Simulation summary

When an Al substitutional on Ti in rutile (TiO$_{2}$) (charge +1, spin 1, about Cs symmetry, nucleus: O with 2 Ti at 1.90 to 2.01 Å and 1 Al at 1.91 Å, 2.68 Å from the atom with the most spin) is calculated with PBEsol on HSE06 geometries, the ¹⁷O A$_{iso}$ is -5.07 MHz, the anisotropic ¹⁷O hyperfine coupling constant b (A∥ = a + 2b) is 2.84 MHz and the N↑ − N↓ in the atom's Voronoi cell is 0.068 electrons. When a Ta substitutional on Ga in alpha-Ga$_{2}$O$_{3}$ [R$\bar{3}$c] (charge state +2) is calculated with HSE06, the minimum principal value of the onsite force-constant tensor Φ$_{ii}$ of the tantalum atom is 32.0 eV/Å², the Ta self-force constant in the principal direction of intermediate stiffness is 37.0 eV/Å² and the on-site IFC of Ta (stiffest axis) is 37.0 eV/Å². We ran RPBE on hcp Zn [P6$_{3}$/mmc] (remark: not checked against measurements) and found that its G/A (ballistic) across (0001) is 0.772 ×10¹⁵ S/m², its G/A (ballistic) across (10$\bar{1}$0) is 0.722 ×10¹⁵ S/m², its G/A (ballistic) across (11$\bar{2}$0) is 0.776 ×10¹⁵ S/m², its G/A (ballistic) across (10$\bar{1}$1) is 0.765 ×10¹⁵ S/m² and its average Sharvin conductance per unit area over all plane orientations is 0.780 ×10¹⁵ S/m². When gaseous S2Cl2 (name: disulfur dichloride) is calculated with r2SCAN-D4//ωB97X-D3(BJ), the adiabatic ionization energy is 9.24 eV. When a S substitutional on O in baddeleyite (ZrO$_{2}$) (4e Wyckoff site, 3 Zr + 1 O neighbours, mean distance 2.21 Å, most favourable growth conditions, Δμ_S = -1.79 eV and Δμ_O = -4.63 eV relative to the elemental phases) is calculated with r2SCAN with HSE06 band edges (remark: not checked against measurements), the formation energy E$_{f}$ of the defect with charge +3 for a Fermi level at the top of the valence band is -3.14 eV, the formation energy E$_{f}$ of the defect with charge +2 for a Fermi level at the top of the valence band is -1.99 eV, the formation energy E$_{f}$ of the defect with charge +1 for a Fermi level at the top of the valence band is 0.45 eV, the formation energy E$_{f}$ of the defect with charge 0 for a Fermi level at the top of the valence band is 2.08 eV, the formation energy E$_{f}$ of the defect with charge -1 for a Fermi level at the top of the valence band is 7.43 eV and the formation energy E$_{f}$ of the defect with charge -2 for a Fermi level at the top of the valence band is 12.41 eV. When the reaction C2H3O2* + H2 → AcOH + H* at a full inhibitor layer of acetic acid (bound by AcOH + OH* → C2H3O2* + H2O; 3.4 per nm²) on amorphous SiO2 with 4.1 OH per nm² (1.45 nm² cell) is calculated with r2SCAN+rVV10 (remark: one patch of a glass that a learned potential made; the slab has a lower form), the r(H–Si) for the bond formed, product structure is 1.47 angstrom. When a surface Mo atom (bonded to 10 Mo, and to As of the adsorbate; level with the adsorbate-free surface's top heavy atom; one of 2 alike) beside reacted AsH3 (split into As (on Mo) and 3 × H (on Mo)) on clean Mo(110) (coverage = 0.89/nm2) is calculated with r2SCAN on r2SCAN+rVV10 geometries (remark: other products may be lower), the ground-state q$_{Bader}$(Mo) is 0.10 e, the Bader atomic charge q(Mo) in the core-hole final state, hole charge counted is -0.37 e and the full span of initial-state Mo 3d5/2 XPS shifts within the set of like atoms (highest − lowest) is 0.11 eV. When interstitial H near the interface of amorphous Al2O3 on bixbyite In2O3(001) (4.9 Å into the amorphous Al2O3 from interface 2, bonded to 1 O at charge +1, bonded to 2 Al at charge -1, Fermi level at the VBM of bixbyite In2O3, against H2 molecules) is calculated with r²SCAN (remark: one site in one model; not checked against measurements), the ΔH$_{f}$ (q = +1) is -2.17 eV, the ΔH$_{f}$ (q = 0) is 2.28 eV and the ΔH$_{f}$ (q = -1) is 4.04 eV. When the reaction Rh(cod)(Cp)* → Rh(cyclo[CH2CH2CHCHCH2CHCHCH])(Cp)* + H* on Rh(111) precovered with 5.7 NH per nm² (1.57 nm² cell, cod: 1,5-cyclooctadiene) is calculated with RPBE//rev-vdW-DF2 (remark: the reactant is unbound in this method, so this means little), the activation energy (E$_{a}$) relative to the adsorbed reactant state is 1.91 eV. When silicon dangling bond with two Si neighbors and one O neighbor, near the interface between Si(001) and HfO$_{2}$ (0.6 Å into the Si from interface 2, the lower (001) face of Si against HfO2, total charge +1, reaction: Si-H → bare Si + H in a nearby bond) is calculated with r²SCAN (remark: one path at one site in one model; the same calculation in HSE06 missed its lab check), the energy of the transition state relative to the neutral passivated site alone and a hole at the valence edge of Si is 2.39 eV and the energy of the final state relative to the neutral passivated site alone and a hole at the valence edge of Si is 1.87 eV. When *SiClCH3 decomposition to *CH3 + *SiCl over the Si-terminated (021) facet of ZrSi2 (lattice constants c < a < b) is calculated with optB88-vdW//rev-vdW-DF2 (remark: not checked against measurements), the Δ$_{r}$E for separately adsorbed species is -0.45 eV. We ran HSE06+D3(BJ)//r2SCAN+rVV10 on a 2-atom Nb cluster on Si(111), with one H on each top Si atom (lowest form found, including any reaction with the surface) (remark: the same calculation in r2SCAN+rVV10 missed its lab check; it reacts with the surface, and a lower structure may well be missing) and found that its energy released per atom when isolated adatoms aggregate into the cluster (positive if exothermic) is 0.89 eV and its cohesive energy per atom of the adsorbed cluster, including its bonding to the surface, vs. free atoms (positive = bound) is 4.39 eV. When a Cl atom (bonded to B, and to Hf of the surface; one of 2 alike) of intact adsorbed BCl3 on bare, unpassivated ($\bar{1}$11) surface of the monoclinic polymorph of HfO$_{2}$ (coverage = 0.76/nm2) is calculated with r2SCAN+rVV10, the d_Cl-B is 2.02 angstrom, the d(Cl–Hf_surf) is 2.71 angstrom and the height h above the top non-H atom of the adsorbate-free slab is 1.2 angstrom. We ran HSE06 on a peroxide O-O dimer (self-trapped holes, defect charge +2) in amorphous Ga-Zn-O (2:1 Ga:Zn) (within a few Å of a VBM O site (initial bond lengths: O–Ga 1.82 Å, O–Zn 1.90 and 1.94 Å), E$_{F}$ = E$_{CBM}$, vs. defect-free film) (remark: a learned potential made the glass; not checked against measurements, and a related check on crystals missed; one site in one model) and found that its charged-state formation energy (q = +2) is 4.53 eV. We ran RPBE on a regular near-interface Ge-Ge bond in a nitrided-GeO$_{2}$/Ge(001) stack (1.1 Å into the Ge from interface 2, total charge 0, reaction: among the atoms of Ge-Ge + H2O, a step that breaks Ge-Ge and O-H and forms Ge-H and Ge-H) (remark: one path at one site in one model; not checked against measurements) and found that its initial-state energy, E$_{IS}$, with the lone neutral site and H$_{2}$O in the gas phase as the energy zero is 0.72 eV and its E$_{FS}$ − E(site⁰) − E(H$_{2}$O, gas) is 1.69 eV. We ran optB88-vdW//rev-vdW-DF2 on adsorbed Rh(CH$_{2}$CHCH$_{2}$)$_{2}$ on the Si-terminated (011) surface of MnP-type RhSi (axis convention b < a < c) (remark: the same calculation in rev-vdW-DF2 missed its lab check) and found that its formation energy (reference species: Rh(s), CH$_{4}$(g), H$_{2}$(g)) is 4.65 eV. We ran binary-encounter-Bethe (BEB) theory on Hartree-Fock orbitals with an ωB97M-V threshold on gaseous CrF3 (name: chromium trifluoride) (remark: not checked against measurements; Hartree-Fock's electronic state may differ from DFT's) and found that its Maxwellian electron-impact ionization rate coefficient at T$_{e}$ = 2 eV is 1.2e-17 m³/s, its Maxwellian electron-impact ionization rate coefficient at T$_{e}$ = 3 eV is 1.9e-16 m³/s, its Maxwellian electron-impact ionization rate coefficient at T$_{e}$ = 5 eV is 2.3e-15 m³/s and its Maxwellian electron-impact ionization rate coefficient at T$_{e}$ = 10 eV is 2e-14 m³/s. When a Ga atom (bonded to 4 O; 3.32 Å from the defect) at an O vacancy (charge +2; the missing O was bonded to 3 In; nearest metals In at 2.2 Å, In at 2.3 Å, In at 2.6 Å, Ga at 3.3 Å and Zn at 3.7 Å) in a-InGaZnO$_{4}$ (low density, 4.75 g/cc) is calculated with HSE06 on r2SCAN geometries (remark: such values missed their lab check; a learned potential made the glass; includes a lasting rearrangement of the glass), the C_Q(⁷¹Ga) is -10.4 MHz. When the gas-phase dissociation HfCl3(StBu)⁻ → HfCl3 + StBu⁻ is calculated with ωB97M-V//ωB97X-D3(BJ) (remark: not checked against measurements), the ΔE$_{diss}$(0 K) is 3.01 eV. We ran PBEsol on the jump of one matrix titanium atom into an adjacent vacant titanium site in Ti$_{5}$Si$_{3}$ [P6$_{3}$/mcm] (Ti(6g) → equivalent site, jump length 3.22 Å, fractional displacement (-0.25, 0.25, 0)) (remark: not checked against measurements; not relaxed in its magnetic state) and found that its energy barrier E$_{b}$ is 2.12 eV. We ran harmonic transition-state theory on RPBE//rev-vdW-DF2 on the reaction SiH3Cl* → SiH3* + Cl* on Si-terminated C49-TiSi2(021) (axes a < c < b) (remark: further bonds break past the saddle) and found that its log10 of the reverse rate constant in s⁻¹ at 300 °C, per site at unit coverages is 2.8 and its log10 of the reaction probability per incident gas molecule at 300 °C is -7.3. We ran RPBE//rev-vdW-DF2 on AlH(CH$_{3}$)$_{2}$Cl* → Al(CH$_{3}$)$_{2}$Cl* + H* on the Al-terminated Al$_{3}$Ti(110) surface (remark: no saddle was found on the path; the top lies below the separated reactants or products) and found that its peak energy of the proposed reaction pathway with respect to the adsorbed reactant is 0.04 eV. When the reaction Zr(OCH3)3* + F* + CH3OH(g) → Zr(OCH3)4* + HF(g) at a top Zr atom (originally bonded to already come out onto the surface, 6.4 Å from its site, and has 6 F) on ZrO$_{2}$($\bar{1}$11) (monoclinic, fluorinated surface, 18.0 F/nm²) (with surface reconstruction, 1.33 nm² surface cell) is calculated with rev-vdW-DF2//r2SCAN+rVV10 (remark: not checked against measurements; includes a rearrangement of the surface; the surface has many rebuilt forms, and lower ones may exist; the surface is metastable, as it has a lower form), the ΔE$_{rxn}$ for the ligand-uptake step is 0.00 eV. We ran transition-state theory with Eckart tunneling on ωB97M-V//ωB97X-D3(BJ) on the protolytic elimination of HCl from HfCl$_{4}$ + HI to form HfCl$_{3}$I in the gas phase (remark: this method missed its lab check on rates) and found that its common logarithm of the limiting high-pressure reaction probability per collision at 100 °C is -9.4, its common logarithm of the limiting high-pressure reaction probability per collision at 200 °C is -8.1, its common logarithm of the limiting high-pressure reaction probability per collision at 300 °C is -7.3 and its common logarithm of the limiting high-pressure reaction probability per collision at 400 °C is -6.6.